Formula & System & Method & Remark & Dopant scattering potential for electrons (rms matrix element times cell volume, between states 0.45 Å⁻¹ apart and 1.25 eV from the band edge) [eV Å³] \\
\hline
InAs (F-43m) with Al on 1.56% of the In sites (2.8×10²⁰ cm⁻³) & periodic array of neutral dopants, at the undoped r2SCAN+rVV10 lattice, no spin-orbit coupling & LAK on r2SCAN geometries & not checked against measurements & 30 \\